DFT results

Compound, Symmetry, Case, Functional, Remark, Result
mercury tin sulfide (HgSnS), P21/m, -, rMS-RPBEl, doubtful: it includes the strain energy of another functional's geometry, formation enthalpy -0.2 eV atom⁻¹
SrCu4Ga4, I4/m, "(101) surface, 7.9 Å film", HSE06, -, calculated Eg 0.0 eV